| crystal | symmetry | case | method | result |
|---|---|---|---|---|
| Nb3CuAu2Zn6 | Cmmm | - | DFT-PBEsol | average DOS within approximately ±0.4 eV of the Fermi level 0.404 states/eV per atom; modulus of rigidity (Hill average) 55.01 GPa; Young's modulus (Voigt–Reuss–Hill average) 147.2 GPa; highest Γ-point phonon frequency of the simulation cell 236.8 cm-1; enthalpy of mixing ΔH_mix from the P4/mmm end members NbCuZn2 and NbAuZn2 -5.475 meV atom⁻¹; Voigt-Reuss-Hill Poisson ratio ν_VRH 0.338 |
| Y6ZnAg | #139 | - | DFT-HSE06 | average DOS within approximately ±0.4 eV of the Fermi level 1.092 states/eV per atom; modulus of rigidity (Hill average) 22.85 GPa; Young's modulus (Voigt–Reuss–Hill average) 58.52 GPa; highest Γ-point phonon frequency of the simulation cell 151.3 cm-1; enthalpy of mixing ΔH_mix from the P4/mmm end members Y3Zn and Y3Ag 5.657 meV atom⁻¹; Voigt-Reuss-Hill Poisson ratio ν_VRH 0.281 |
| Ta4NiIr7 | #12 | (001) biaxial strain, ε = -2% | DFT-PBEsol | average DOS within approximately ±0.4 eV of the Fermi level 0.564 states/eV per atom; strain energy per atom 19.99 meV atom⁻¹; average in-plane stress (tensile positive) -11.42 GPa |
| Nb3Ru | #123 | - | DFT (LDA) | average DOS within approximately ±0.4 eV of the Fermi level 0.724 states/eV per atom |